DFT results

crystal; space group; case; functional; result
AgInSn; P2/m, #10; -; HSE06; calculated band gap 0.00 eV
ScZnAlO4; R3m; -2.4% uniaxial strain along [0001]; PET-OMat-S (machine-learned potential); "energy relative to the unstrained cell 4.227 meV/atom; uniaxial stress, positive in tension -4.962 GPa"